With a mean-field microkinetic model on r2SCAN+rVV10//rev-vdW-DF2 (worse than guessing on published processes), we obtain for thermal ALD of MoSi2 on Si-terminated tetragonal MoSi2(112) from Mo(N(CH3)2)4, then SiH3CH3 (doses: 10 Pa for 2 s then 100 Pa for 10 s, with 5 s purges) (remark: this model missed its lab check; growth from the precursor alone may be false; the model has no sink for the precursor's carbon, so any that stays limits growth; saturation is unsure, as dense layers rebuild the surface; unlimited, CVD-like growth from an endless supply of gas, with solid SiC favoured) a net Mo atom uptake per ALD cycle at 300 °C of 0.34 atoms/nm² and a net Si atom uptake per ALD cycle at 300 °C of 0.69 atoms/nm².

With harmonic transition-state theory on optB88-vdW//rev-vdW-DF2, we obtain for the reaction Cu(dmap)2* → Cu(dmap)* + dmap* on Al-terminated θ-CuAl2(001) precovered with 1.6 dmap per nm² (1.83 nm² cell, dmap: 1-dimethylamino-2-propoxide) (remark: the same calculation in rev-vdW-DF2 missed its lab check on clean surfaces' barriers; the surface itself rearranges; the layer rearranges into a higher form than its reference, and a lower one may exist; the barrier may be far too high, as the top wasn't joined to the reactant; no saddle, as the path falls straight to the products; may be too fast, as any rise to the separated fragments isn't counted) a log₁₀ of the reaction probability per gas-surface collision at 300 °C, without blocking by the layer of 0.0.

Calculations on the gas-phase reaction Ga(dmp) → Ga + dmp (dmp: 3-dimethylaminopropyl) with PBE0-D3(BJ) (remark: not checked against measurements) yield a bond dissociation enthalpy at 298 K of 280.8 kJ/mol and a ΔrS(298 K, 1 bar) of 146 J/(mol K).

Calculations on gaseous W(N2) (name: (dinitrogen)tungsten) with PBE0-D3(BJ)//ωB97X-D3(BJ) (remark: not checked against measurements; a ground state's spin is unsure) yield an adiabatic electron affinity (AEA) of 1.12 eV and a first VDE of the corresponding monoanion of 1.14 eV.

With ωB97M-V/SMD//B3LYP-D4 with no outer waters, we obtain for [RhCl(H2O)5]²⁺ in aqueous solution (S = 0 state in an octahedral environment) an energy of the highest occupied molecular orbital of -10.592 eV, an ε_LUMO (orbital may be diffuse) of -0.881 eV, an implicit solvation energy of -987.4 kJ/mol and a magnitude of the dipole moment with the center of mass as origin of 10.49 D.

With HSE06, we obtain for substitutional boron on the carbon site adjacent to a hydrogen interstitial defect in 4H-silicon carbide (4H polytype, charge -1, spin 1/2, on the quasi-cubic site of C, about Cs symmetry, nucleus: C with 4 Si at 1.87 to 1.89 Å, 3.44 Å from the atom with the most spin) (remark: this charge is never the stable one) an isotropic HFCC for ¹³C of 33.7 MHz, a ¹³C anisotropic hyperfine parameter b (A∥ = a + 2b) of 2.24 MHz, a net unpaired spin inside the atomic Voronoi polyhedron of 0.025 electrons, an integrated s spin density inside the atomic PAW sphere of 0.005 electrons and a p-orbital spin population in the atom's PAW sphere of 0.012 electrons.

Calculations on one As atom filling a single Si vacancy in the uppermost plane of the Ni/Si-terminated NiSi (111) facet (indexed with b < a < c) with RPBE on rescaled rev-vdW-DF2 geometries (remark: the same calculation in rev-vdW-DF2 missed its lab check on pure metals) yield a formation energy of substitutional As at the Si site relative to AsH3(g) − 3/2 H2(g) and Si(s) of -0.91 eV and an impurity segregation energy, E(this site) − E(same site type 4.9 Å deep) of -1.24 eV.

Calculations on antiparallel-stacked bilayer HfS2 (AbC CbA) (under a normal load of 8 GPa, stacking sequence read from the bottom, uppercase = anion) with HSE06-D3(BJ) on r2SCAN+rVV10 geometries (remark: not checked against measurements; sensitive to the layer spacing, which this method didn't relax) yield an enthalpy difference ΔH with respect to the AbC AcB stacking order of 349.32 meV per unit cell.

With PBEsol, we obtain for Zn migration by the vacancy mechanism in alpha-Ti [P63/mmc] (path: the lowest for long-range travel within one plane, on Ti's site, paired with a vacancy of Ti) (remark: a rival form or path lies close; this method missed its lab check) an Em(ΔV/V0 = -1.5%, hydrostatic strain) of 0.809 eV, an Em(ΔV/V0 = +1.5%, hydrostatic strain) of 0.767 eV, a diffusion barrier at -2% equibiaxial strain in the (001) plane of 0.906 eV, a diffusion barrier at +2% equibiaxial strain in the (001) plane of 0.641 eV, an Em under [100] uniaxial stress at -1% strain (most favourable orientation) of 0.741 eV and an Em under [100] uniaxial stress at +1% strain (most favourable orientation) of 0.754 eV.

With r2SCAN, we obtain for La3Pt2 [R-3, #148] (geometry optimized at the r²SCAN level) a (ρ₀λ)_a, constant mean free path of 27.7 ×10⁻¹⁶ Ω m², a ρ₀λ product along c (constant mean free path approximation) of 26.0 ×10⁻¹⁶ Ω m² and a product of bulk resistivity and electron mean free path ρ0λ (constant λ, conductivity averaged over directions) of 27.1 ×10⁻¹⁶ Ω m².

With harmonic transition-state theory on r2SCAN+rVV10//rev-vdW-DF2, we obtain for the reaction HCOOH* → COOH* + H* on Mo(110) precovered with 5.3 Cl per nm² (1.12 nm² cell) (remark: the same calculation in rev-vdW-DF2 missed its lab check on clean surfaces' barriers; the barrier may be too high, as the path starts above the reactants' lowest state; the layer rearranges into a higher form than its reference, and a lower one may exist) a log10 of the reverse rate coefficient in s⁻¹ per surface site at 300 °C, for unit coverages of the reacting species of 3.8.

Calculations on w-AlN:(Zn,O) with Zn substituting 2.08% of cations and O substituting 2.08% of anions (cell and ions relaxed to zero stress, single Al47ZnN47O SQS cell) with HSE06 (remark: this method missed its lab check) yield a calculated energy band gap (counting any defect levels) of 5.34 eV.

Calculations on polar Pca2₁ HfO2 containing Sr on 3.12% of cation sites together with compensating O-site vacancies on 1.56% of O sites ((111)-oriented film at +3% epitaxial strain, biaxial, one Hf31SrO63 special quasirandom structure, uniform switching through the Pbcm phase, oxygen ions passing through the cation planes) with HSE06 on r2SCAN+rVV10 geometries yield a calculated energy band gap (at the transition state) of 5.05 eV.

With r2SCAN-D4/SMD//B3LYP-D4, we obtain for the transformation of Si(NH2)4 plus H2SO4 into NH3 plus Si(NH2)3(OS(O)2(OH)) under aqueous conditions (in pure water, 1 M undissociated molecules, continuum solvation only) (remark: checked against only a few measurements) a Gibbs free energy of reaction at 25 °C of -133.1 kJ/mol.

Calculations on the band of the bend of NH bonded to C and two Cu (the 2nd highest in wavenumber of 4 such; one mode per cell) at the reacting site after the step aniline → NHPh* + H* (aniline dissociates at a bond to H) on pristine Cu(111) (0.9 nm² supercell) with r2SCAN+rVV10 (remark: such values missed their lab check in r2SCAN+rVV10; the product may have lower forms) yield a harmonic frequency of 575 cm^-1 and an ω_harm (D in place of H) of 531 cm^-1.

Calculations on the W/o-Hf0.5Zr0.5O2/W stack in short circuit ((001)-oriented Pca2_1 film, (110)-oriented metal) (t = 8 cation layers, ordered alloy, bcc W strained to film, monodomain, abrupt interfaces, P = 0 for cubic fluorite, +1/6 O per outermost cation at top interface, P up (toward top)) with PBEsol on r2SCAN+rVV10 geometries (remark: not checked against measurements) yield a change in conduction band offset at the top electrode relative to the stoichiometric interface of -0.01 eV.

With rev-vdW-DF2//r2SCAN+rVV10, we obtain for NH3 on unpassivated MgO(100) (associative (non-dissociative) adsorption at 0.71 nm⁻²) an adsorption energy E_ads (negative = exothermic) of -0.57 eV.

With B2GP-PLYP-D3(BJ)//ωB97X-D3(BJ), we obtain for the gas-phase dissociation CF3CH=CHCF3 → CF3CHCH + CF3 (parent molecule: (E)-1,1,1,4,4,4-hexafluoro-2-butene) (remark: not checked against measurements) a ΔE_diss(0 K) of 4.58 eV.

Calculations on the reaction Ru(acac)2(CO)2* → Ru(acac)2(CO)* + CO* on Al-terminated RuAl(100) precovered with 1.9 acac per nm² (1.61 nm² cell, acac: acetylacetonate) with harmonic transition-state theory on RPBE//rev-vdW-DF2 (remark: the barrier may be too high, as the path starts above the reactants' lowest state; the saddle has no imaginary mode on a rigid slab; may be too fast, as any rise to the separated fragments isn't counted; the reactant is unbound in this method, so this means little) yield a log10 k_fwd (s⁻¹) at 200 °C of 0.1, a log10 k_fwd (s⁻¹) at 300 °C of 2.3 and a log10 k_fwd (s⁻¹) at 400 °C of 3.9.

Calculations on the etch step (*N)2(*NH)SiCl + HF(g) → (*N)2(*NH)SiF + HCl(g) (HF replacing Cl) on β-Si3N4(0001) with 6.0 Cl and 6.0 NH per nm² (1.50 nm² cell) with r2SCAN+rVV10 yield a Si-F distance at the transition state (a bond that the reaction forms) of 2.12 Å, a Cl-H distance at the transition state (a bond that the reaction forms) of 1.68 Å, a scissile F–H bond length in the transition structure of 1.02 Å, a scissile Si–Cl bond length in the transition structure of 2.89 Å and a lower limit of the transition-state imaginary vibrational frequency of 211 cm^-1.

Calculations on bond scission in CCHCHCHC* to give CHCHCHC* and a carbon adatom on the Ru/Si-terminated (110) facet of RuSi in its CsCl-type phase with RPBE//rev-vdW-DF2 (remark: not checked against measurements) yield a reaction energy with each species adsorbed separately of 1.10 eV.

Calculations on Si-substituted Pca2₁ HfO2, 6.25% of cation sites ((111)-oriented film at -2% biaxial strain, single Hf30Si2O64 special quasirandom structure) with PBEsol (remark: not checked against measurements) yield an εr^S (static, mean) of 24.3, a static dielectric constant normal to the film at fixed strain of 26.3, a mean optical dielectric constant of 5.05, a long-axis (a) static dielectric constant, strain-clamped of 19.0, a clamped static relative permittivity along b of 25.6 and a clamped static relative permittivity along the polar axis c of 28.5.

Calculations on substitutional fluorine on the oxygen site adjacent to substitutional magnesium on the indium site in c-indium oxide (charge +1, spin 1/2, on the In site with 6 O at a mean 2.18 Å, about C1 symmetry, nucleus: F with 1 Mg at 2.14 Å and 3 In at 2.23 to 2.42 Å, part of the defect, 3.02 Å from the atom with the most spin) with DD-PBE0 on HSE06 geometries yield a ¹⁹F isotropic hfc constant of -4.04 MHz, an anisotropic hf coupling A_aniso of ¹⁹F (A∥ = A_iso + 2A_aniso) of 5.27 MHz and a net unpaired spin inside the atomic Voronoi polyhedron of 0.001 electrons.

Calculations on substitutional silicon on the zinc site adjacent to a missing zinc atom in ZnO (zinc oxide) (charge +2, spin 1, about Cs symmetry, nucleus: O with 4 Zn at 1.95 to 1.98 Å, 3.03 Å from the atom with the most spin, mean of 2 alike) with r2SCAN on HSE06 geometries yield a ¹⁷O nuclear quadrupole coupling e²Qq/h of -0.72 MHz and a net unpaired spin inside the atomic Voronoi polyhedron of 0.043 electrons.

Calculations on an O atom (bonded to 1 Ga and 2 Zn; 3.69 Å from the defect) at interstitial H (charge -1; as a hydroxyl; nearest metals Zn at 2.5 Å, Zn at 2.5 Å, Zn at 2.7 Å, Zn at 3.2 Å and Zn at 3.6 Å) in amorphous InGaZnO4 with a low mass density of 5.53 g cm⁻³ with r2SCAN (remark: not checked against measurements; a learned potential made the glass; it may ionize in a larger cell; metals trap two of the electrons, and in HSE06 such forms are almost never as stable as charge +1; includes a lasting rearrangement of the glass; without the cell's charged background, about 0.2 eV higher per unit of positive charge; with the core hole its sign may differ) yield an initial-state contribution to the O 1s binding energy shift from the average over O atoms in the defect-free film of -0.42 eV and an initial-state contribution to the O 1s binding energy shift, referenced to the same atom with no defect present of 0.04 eV.

Calculations on an O atom (bonded to 1 Ga and 3 Zn; 2.79 Å from the defect) at interstitial H (charge -1; as H on metal; nearest metals Zn at 1.7 Å, Ga at 1.9 Å, Zn at 2.6 Å, Ga at 2.9 Å and In at 3.0 Å) in amorphous phase of In-Ga-Zn-O with 1:2:1 cation stoichiometry with LAK on r2SCAN geometries (remark: such values missed their lab check; a learned potential made the glass; usually not the lowest form at this charge; includes a lasting rearrangement of the glass) yield a ¹⁷O C_Q of 1.91 MHz.

With r2SCAN+rVV10, we obtain for SiF4 adsorbed on amorphous Al2O3 with 7.2 F per nm² (coverage 0.90 per nm², reacted: split into SiF3 (on Al, F and O) and F (on Al), 1 Si-F bond opened) (remark: not checked against measurements; one small patch, and a learned potential made the glass; the surface is metastable, as it has a lower form; other products may be lower) a reactive chemisorption energy, gas-phase reference (negative = exothermic) of -1.51 eV.

With r2SCAN on r2SCAN+rVV10 geometries, we obtain for one NO molecule in amorphous SiO2 (at one cell's bottleneck, in a ring of 9 Si and 9 O atoms, centred 2.7 Å from the nearest atom of the undisturbed glass, closest contact N to O 2.57 Å) (remark: not checked against measurements; a learned potential made the glass; the search can miss sites where the gas takes an electron or reacts) an ETS − E_gas for permeation (TS: highest point of the easiest path through the glass, gas: free-gas reference state) of 0.12 eV and an activation energy for diffusion, from the most stable site to the top of the easiest path through the glass of 0.21 eV.

With r2SCAN+rVV10, we obtain for the reaction AlMe3 → AlMe2* + Me* (AlMe3 = trimethylaluminium) at a full inhibitor layer of bis(dimethylamino)dimethylsilane (bound by SiMe2(NMe2)2 → SiC6H17N2* + ½ H2; 1.9 per nm²), less one molecule per cell, on pristine Ru(0001) (1.57 nm² surface unit cell) (remark: an unconfirmed saddle) a reacting Al···C separation at the transition state of 3.72 Å, a reacting Al···Ru separation at the transition state of 2.64 Å and a reacting C···Ru separation at the transition state of 2.30 Å.

With r2SCAN-D4//ωB97X-D3(BJ), we obtain for the gas-phase electron-impact dissociative ionization SCl3 + e⁻ → Cl⁺ + SCl2 + 2e⁻ (remark: not checked against measurements) a 0 K thermochemical limit for the reaction of 14.20 eV.

Calculations on an In atom (bonded to 6 O; 3.84 Å from the defect) at an O vacancy holding one H (charge +1; as H on metal; the missing O was bonded to 3 In and 1 Zn; nearest metals In at 2.0 Å, In at 2.4 Å, In at 2.5 Å, Zn at 2.9 Å and In at 3.4 Å) in amorphous phase of In-Ga-Zn-O with 5:1:3 cation stoichiometry with r2SCAN (remark: such values missed their lab check, which had only other elements; a learned potential made the glass; the structure isn't a minimum in HSE06) yield an indium-115 quadrupolar coupling C_Q of -102 MHz and an electric-field-gradient (EFG) asymmetry η of 0.71.

With optB88-vdW//rev-vdW-DF2, we obtain for dissociation of adsorbed Al(CH3)2I into Al(CH3)2* and I* on Al-terminated Al3Ti(110) (remark: the same calculation in rev-vdW-DF2 missed its lab check; no saddle, as the path falls straight to the products; further bonds break past the saddle; the top lies below the separated reactants or products) an E_max(proposed path) − E(gas-phase reactant) of -1.31 eV.